Simulation summary

transition-state theory on ωB97M(2)//PBE0-D3(BJ) with Lindemann falloff predicts that the gas-phase reaction SiCl(CH3)3 → Si(CH2)(CH3)2 + HCl (remark: the same calculation in ωB97M-V missed its lab check on main-group rates; the saddle lies below the separated products) has a log10 of the rate constant in s⁻¹ (300 °C, in 100 Pa of N2) of -14.8.
r2SCAN+rVV10 gives Rh_4 cluster adsorbed on Cu(111) (lowest-energy structure found, unreacted with the surface) (remark: this method missed its lab check) a binding energy per atom against isolated adatoms (positive if bound) of 1.00 eV, an energy to detach one atom as an isolated adatom of 1.59 eV, an energy per atom relative to the bulk metal of 1.32 eV, a binding energy per atom against free atoms (positive if bound) of 4.47 eV and an energy to split into adsorbed clusters of 2 and 2 atoms of 1.77 eV.
B2GP-PLYP-D3(BJ)//ωB97X-D3(BJ) gives gaseous NbS (name: niobium monosulfide) (remark: not checked against measurements; a ground state's spin is unsure) an adiabatic electron affinity of 1.07 eV and an anion vertical detachment energy of 1.09 eV.
r2SCAN ΔSCF on r2SCAN+rVV10 geometries gives an O atom (in C8H10O2Ru; bonded to C, and to Mo of the surface) of reacted tricarbonyl(2,3-dimethylbutadiene)ruthenium (split into C8H10O2Ru (on Mo) and CO (on Mo)) on pristine molybdenum (110) substrate (adsorption density 0.89 nm⁻²) (remark: not checked against measurements; other products may be lower) a core-level O 1s binding-energy shift (relative to O bonded to C in gaseous Ru(dmbd)(CO)3, after adding the adsorbate-free surface's work function) of -3.80 eV, an initial-state part of the O 1s shift (relative to O bonded to C in gaseous Ru(dmbd)(CO)3, after adding the adsorbate-free surface's work function) of -0.59 eV and a final-state (screening) part of the O 1s shift (relative to O bonded to C in gaseous Ru(dmbd)(CO)3, after adding the adsorbate-free surface's work function) of -3.21 eV.
scalar-relativistic r2SCAN gives an isolated pair of neutral Rb and Re atoms (lowest electronic state found) a highest occupied orbital energy (2.4 Å apart) of -2.93 eV, a highest occupied orbital energy (2.6 Å apart) of -2.58 eV, a highest occupied orbital energy (2.8 Å apart) of -2.29 eV and a highest occupied orbital energy (3 Å apart) of -2.06 eV.
optB88-vdW//rev-vdW-DF2 predicts that NH₃(a) + O(a) → NH₂(a) + OH(a) on Al₃Ti(110) (Al-terminated) (remark: the same calculation in rev-vdW-DF2 missed its lab check; the barrier may be too low, as DFT didn't follow the whole path) has an activation barrier from the separately adsorbed reactants of 1.05 eV.
DFT-PBEsol predicts that palladium zinc phosphide (Pd₅ZnP) (space group P4/mmm, #123) (remark: not checked against measurements) has an electron-phonon coupling constant λ of 0.245, a transport electron-phonon coupling constant λ_tr (along a) of 0.252, a transport electron-phonon coupling constant λ_tr (along c) of 0.267 and a logarithmic average phonon energy ω_log of 12.3 meV.
LAK with a full core hole on r2SCAN geometries predicts that an O atom (neighbours Ga at 1.85 Å (which has 5 O), In at 2.07 Å (5 O), In at 2.09 Å (6 O)) in amorphous indium-gallium oxide (1:1 In:Ga) (quenched, defect-free, sample ID 2, 1 eV broadening applied, energy calibrant: measured ZnO peak) (remark: not checked against measurements; a learned potential made the glass) has a peak cross-section of the O K-edge absorption (1st of 4 peaks) of 0.96 Mb, a peak cross-section of the O K-edge absorption (2nd of 4 peaks) of 0.71 Mb, a peak cross-section of the O K-edge absorption (3rd of 4 peaks) of 0.74 Mb and a peak cross-section of the O K-edge absorption (4th of 4 peaks) of 0.48 Mb.
r2SCAN+rVV10 predicts that a free-standing (-101) film of 8 cation layers cut from monoclinic (P21/c) Hf0.5Zr0.5O2 (Hf and Zr in alternate planes, with 3 NH3 taken up on each face per 35 Å² cell) (remark: not checked against measurements) has an effective coordination number in cation layer 1 (counted from the surface, mean of both faces) of 6.2, an effective coordination number in cation layer 2 (counted from the surface, mean of both faces) of 6.8, an effective coordination number in cation layer 3 (counted from the surface, mean of both faces) of 6.7 and an effective coordination number in cation layer 4 (counted from the surface, mean of both faces) of 6.7.
scalar-relativistic r2SCAN gives a single gas-phase pair of neutral Zn and Bi atoms (putative electronic ground state) a highest occupied orbital energy (2.4 Å apart) of -4.29 eV, a highest occupied orbital energy (2.6 Å apart) of -4.46 eV and a highest occupied orbital energy (2.8 Å apart) of -4.62 eV.
ωB97M-V//ωB97X-D3(BJ) predicts that gaseous LaCl2(NH3) (name: amminedichlorolanthanum) (remark: not checked against measurements) has an adiabatic ionization energy of 5.09 eV.
LAK on r2SCAN geometries predicts that an O atom (neighbours Ga at 1.86 Å (which has 4 O), Ga at 1.87 Å (4 O), Zn at 2.01 Å (4 O); 2.56 Å from the defect) at interstitial H (charge 0; as H on metal; nearest metals Zn at 1.7 Å, Zn at 2.0 Å, Ga at 3.0 Å, Ga at 3.1 Å and Ga at 3.1 Å) in amorphous gallium-zinc oxide (1:1 Ga:Zn) (remark: a learned potential made the glass; this form is never the stable one in HSE06) has an isotropic ¹⁷O hyperfine coupling of -55.7 MHz, a principal ¹⁷O hyperfine value (smallest in size) of -40.2 MHz, a principal ¹⁷O hyperfine value (middle in size) of -40.2 MHz and a principal ¹⁷O hyperfine value (largest in size) of -86.8 MHz.
harmonic transition-state theory on r2SCAN+rVV10//rev-vdW-DF2 gives the reaction Ru(dmbd)(CO)3* → Ru(dmbd)(CO)2* + CO* on Ru(0001) precovered with 7.5 NH per nm² (1.59 nm² cell, dmbd: 2,3-dimethylbutadiene) (remark: the same calculation in rev-vdW-DF2 missed its lab check on clean surfaces' barriers; may be too fast, as any rise to the separated fragments isn't counted) a log10 of the forward rate constant in s⁻¹ (200 °C) of 12.1, a log10 of the forward rate constant in s⁻¹ (300 °C) of 12.4, a log10 of the forward rate constant in s⁻¹ (400 °C) of 12.7 and a log10 of the reaction probability per collision from the gas (300 °C, if the layer doesn't block it) of 0.0.
transition-state theory on optB88-vdW//r2SCAN+rVV10 gives tetrakis(dimethylamido)hafnium adsorbed on a full inhibitor layer of 1,3-dimethylimidazol-2-ylidene (bound by IMe + H* → C5H9N2*; 0.7 per nm²) on amorphous SiO₂ with 4.1 OH/nm² (1.45 nm² surface unit cell, gas-phase pressure of 10 Pa) (remark: not checked against measurements; one patch of a glass that a learned potential made; the slab has a lower form; with estimated vibrations) a log10 of the equilibrium fractional coverage by the intact molecule, ignoring reactions (250 °C) of -5.1.
PBE0-D3(BJ)/SMD//B3LYP-D4 with 12 explicit outer waters predicts that the aqueous equilibrium [Zr(OH)4(H2O)2] + C3H6O3 ⇌ [Zr(C3H4O3)(OH)2(H2O)3] + H2O (ligand, in any protonation state: L-lactate) (remark: not checked against measurements, and ωB97M-V/SMD's mean absolute error on binding constants is 1.8 log units) has a log10 of the equilibrium constant at 25 °C of 8.8.
r2SCAN+rVV10 gives monoclinic (P21/c) ZrO2 with La on 6.25% of the cation sites and compensating vacancies on 1.56% of the O sites (clamped to the polar phase's (001) plane at +2% biaxial strain, in its own lowest orientation, one quasi-random Zr30La2O63 cell) (remark: not checked against measurements) a mean static permittivity (at fixed strain) of 20.7, a static permittivity normal to the film (at fixed strain, with its long axis in the film's plane and its twofold axis in the film's plane) of 23.6, a mean optical permittivity of 4.82, a lowest principal static permittivity (at fixed strain) of 17.7, a middle principal static permittivity (at fixed strain) of 21.0 and a highest principal static permittivity (at fixed strain) of 23.6.